First-principles data

## Al₃In₂NP₄ in Cm, -2% (010) biaxial strain
PBEsol results
cell parameter a: 12.64 Å
cell length b: 3.844 Å
c lattice constant: 9.266 Å
density: 3.853 g/cm^3
nearest-neighbor distance averaged over all atoms: 2.244 Å
shortest N nearest-neighbour distance: 2.062 Å